Simulation summary

Ca24Hf3NbO32 (space group P4/mmm) was studied in r2SCAN, where its computed E_g equals 0.61 eV.